Simulation summary

According to r²SCAN, ZnO [P42/mnm] has a shear modulus of 34.3 GPa, an elastic modulus of 95.0 GPa, a Poisson's ratio (μ) of 0.38, a density of 5.47 g/cm^3, a bulk modulus (K) of 133 GPa and an elastic anisotropy (universal index) of 0.43. Experimentally, ZnO (P63mc) has a shear modulus of 44.2 GPa, a Young's modulus of 123.6 GPa (single crystal, 298 K) and a Poisson's ratio of 0.35. Experimentally, ZnO (hexagonal (6mm), P63mc) has a density of 5.68 g/cm³ (single crystal). Experimentally, ZnO (wurtzite, P63mc) has a bulk modulus of 139 GPa.